Calculated properties

rev-vdW-DF2 run on (101) surface of α-cristobalite SiO2 with 4.9 Q³ silanols/nm², band of the Si-O stretch of OH bonded to Mo and Si (mixed with the bend of OH bonded to Si; motion of the slab's own bonds; 2 modes per cell) at the reacting site after the step Mo(CO)6 → Mo(CO)5* + CO, cell area 1.6 nm² (remark: the product may have lower forms) finished: mean length of the stretching bonds = 1.665 Å